Computed values

Compound; Symmetry; Theory; n∞; Optical dielectric constant; 589 nm refractive index; Long-wavelength birefringence; Birefringence at 589 nm; Direct absorption edge (α = 1 μm⁻¹) [eV]
AgCoF6; P-1, #2; r2SCAN+U+rVV10 shifted to the HSE06 gap; 2.01; 4.02; 2.34; 0.462; 0.735; 2.23